DFT results

Na3PdH4 (Pmn21); DFT-r2SCAN; interband contribution to ε_2 at 0.5 eV: 0.58; interband contribution to ε_2 at 0.75 eV: 0.37; interband contribution to ε_2 at 1 eV: 0.72; interband contribution to ε_2 at 1.25 eV: 3.1; interband contribution to ε_2 at 1.5 eV: 6.6; interband contribution to ε_2 at 2 eV: 3.9
TaV2Mo8 (C2/m); DFT-r2SCAN; absorption cross section per unit volume of a small sphere in water from 400 to 700 nm: 9.9 μm²/μm³; absorption cross section per unit volume of a small sphere in water from 700 to 1350 nm: 3.7 μm²/μm³
Cs2AgScF6 (Fm-3m); DFT-r2SCAN; nearest-neighbour bond length d(Sc–F): 2.02 angstrom; nearest-neighbour bond length d(Ag–F): 2.46 angstrom; nearest-neighbour bond length d(Cs–F): 3.18 angstrom
NH4CaCl3 (Pmc21); r2SCAN shifted to the HSE06 gap; direct absorption onset at α = 1 μm⁻¹: 6.58 eV; computed absorption threshold measured from the band-gap energy: 0.14 eV; direct absorption onset at α = 10 μm⁻¹: 7.37 eV; optical absorption coefficient for vertical transitions at a wavelength of 589 nm: 0.00 per μm; ideal PCE at 0.5 μm absorber thickness (direct transitions only): 0.0 %
TiPtAl (P-62m); DFT-r2SCAN; width of the hyperbolic frequency range: 0.23 eV; interband ε_2 averaged over 800–2500 nm: 32
Nb2CuZn (P4/mmm); DFT-r2SCAN; number of 4d electrons per niobium atom in filled states: 4.6; centroid of the occupied Nb 4d PDOS (E_F = 0): -2.03 eV; number of 3d electrons per copper atom in filled states: 9.6; centroid of the occupied Cu 3d PDOS (E_F = 0): -3.38 eV; number of 3d electrons per zinc atom in filled states: 9.9; centroid of the occupied Zn 3d PDOS (E_F = 0): -7.24 eV
HfNiGe (Pnma); DFT-r2SCAN; interband contribution to ε_2 at 3 eV: 14; interband contribution to ε_2 at 5 eV: 9.6
Sm2AlGe3 (Pnma); DFT-r2SCAN; heat of formation: -0.75 eV per atom
Ti6Sn2ON (C2/m); DFT-r2SCAN; principal EFG component V_zz at the N site: -2.29 ×10²¹ V/m²; quadrupole asymmetry parameter for nitrogen: 0.29; magnitude of the N quadrupole coupling constant: 1.13 MHz; position of the highest-frequency peak in the nitrogen NQR spectrum: 0.931 MHz
Ca2Zn3Ga (Fmmm); DFT-r2SCAN; number of 3d electrons per zinc atom in filled states: 10; centroid of the occupied Zn 3d PDOS (E_F = 0): -7.26 eV; number of 4s electrons per gallium atom in filled states: 1.7; centroid of the occupied Ga 4s PDOS (E_F = 0): -6.07 eV; number of 4p electrons per gallium atom in filled states: 3.6; centroid of the occupied Ga 4p PDOS (E_F = 0): -1.78 eV
SrAu2Zn3 (P6/mmm); DFT-r2SCAN; cell volume per atom: 19.4 A^3/atom
CaTiSn(PO4)3 (R3c); r2SCAN+U; average Bader volume per Ca atom: 13.4 Å^3; average Bader volume per Ti atom: 8.1 Å^3; average Bader volume per Sn atom: 9.6 Å^3; average Bader volume per P atom: 2.8 Å^3; average Bader volume per O atom: 16.4 Å^3
TlFeS2 (C2/m); DFT-r2SCAN; net magnetic moment μ: 0.00 Bohr magnetons per atom
NbV5Sn2 (P-4m2); r2SCAN with spin–orbit coupling; MAE/V: 0.11 MJ/m³; magnetic anisotropy ΔE: 0.018 meV per magnetic atom
La8RuRh3 (C222); DFT-r2SCAN; La 5d contribution to N(E_F) in states per eV per La atom: 0.89; La 4f contribution to N(E_F) in states per eV per La atom: 0.076; Ru 4d contribution to N(E_F) in states per eV per Ru atom: 0.16; Rh 4d contribution to N(E_F) in states per eV per Rh atom: 0.10
Zr2NbFe5B2 (P4/mbm); DFT-r2SCAN; cell volume per atom: 11.8 A^3/atom